DFT results

Co3Ni3P4 (space group Pmm2), V_Ni^0 (11-fold site), 30-atom simulation cell, with respect to the elemental phases / r²SCAN / defect formation energy 1.18 eV
HfTaNbC3(110) slab (space group I4mm), film thickness 9.1 Å / GGA-PBE / mean distance to the nearest neighbour 2.170 Å / distance between the film's outermost nuclei 6.903 Å / shortest distance between two atoms 2.057 Å
LaSbOSe2 (space group P4/nmm) / GGA-PBE / energy of formation -1.68 eV/atom
HgInAlO4 (space group R3m), (11-20) surface, 6.7 Å film / GGA-PBE / surface energy 0.53 J/m2
ZrSiC2 (space group R3m), Al_Si, 1 of 7 replaced / GGA-PBEsol / calculated widest gap near the Fermi level 1.099 eV / calculated gap between filled and empty levels 0.000 eV
MgSiO3 (space group C2/m), (100) surface, 12.6 Å film / PBE+D3(BJ) / calculated smallest direct gap 4.607 eV; vs measured: bulk MgSiO3 (enstatite, Pbca): band gap = 8.8 eV (300 K, normal-incidence specular reflectance)
CdCaPCl (space group P-6m2) / GGA-PBE / volume 27.7 Å³/atom
β-germanium nitride, F_i^0, N-rich limit, 28-atom supercell / r2SCAN+D3(BJ) (remark: doubtful: it includes the strain energy of another functional's geometry) / defect formation energy -0.67 eV